Si2SO3 in C2 | MACE-MPA-0 (machine-learned potential) | elastic Debye temperature 466.9 K
Ir2AuZn3 in P2/m | r²SCAN | elastic Debye temperature 312.7 K
LaScHfPt2 in F222 | GGA-PBEsol | elastic Debye temperature 193.9 K
LaCuAl3 in Fmm2 | r²SCAN | elastic Debye temperature 426.3 K